DFT (r2SCAN) predicts that the (11-20) YNiAl4Ge2 surface (R-3m) (10.2 Å slab) has a work function φ of 4.16 eV.
hybrid DFT (HSE06) predicts that the (010) Cd4ZnS4Se surface (Imm2) (8.1 Å slab) has a surface energy of 0.37 J m⁻².
DFT (r2SCAN) predicts that a neutral Y vacancy in Mg3Y3PdCuAl (P3) (simulation box of 27 atoms) has an average outward displacement of the defect's nearest neighbors of -0.098 Å and a largest displacement of a host atom of 0.454 Å.
MS0 predicts that CaPtAl (P4/nmm) has a DOS within ~0.2 eV of EF of 0.493 states/eV per atom.
SCAN+rVV10 predicts that the (110) NiCuAl2 surface (P4/mmm) (8.2 Å slab) has a work function φ of 4.81 eV.
WC predicts that the (10-10) CdCN2 surface (R-3m) (6.1 Å slab) has an electron affinity (EA) of 4.74 eV.
hybrid DFT (HSE06) gives Cu2MnGaSe4 (I-42m) a largest local spin magnetic moment μ_spin of 4.309 μ_B.
hybrid DFT (HSE06) gives substitutional As on the S site in Mg2Zn2STe3 (Pm) (1/4 substitution) a ΔE_sub of 2.85 eV.
DFT (r2SCAN) predicts that Mn2IrO4 (Cmmm) has a DOS within ~0.4 eV of EF of 0.322 states/eV per atom, a spin polarization near the Fermi level of 74.79 % and a largest local spin magnetic moment μ_spin of 4.069 μ_B.
DFT (r2SCAN) gives the (0001) rhombohedral SmOF surface (12.8 Å slab) (remark: doubtful: the cells may be in different spin or electronic states, so their differences needn't come from the stated change) a surface energy of 0.81 J m⁻².
r2SCAN+rVV10 gives NiV2F12 (P-1) a lattice constant a of 4.788 Å, a unit-cell parameter b of 5.154 Å, a lattice parameter c of 8.427 Å, a mass per unit volume of 3.657 g/cm³, a mean nearest-neighbor separation of 1.792 Å and an average interlayer spacing of 8.037 Å.
DFT-PBEsol predicts that Ta4SiSe8 (F-43m) has a formation enthalpy of -0.68 eV per atom.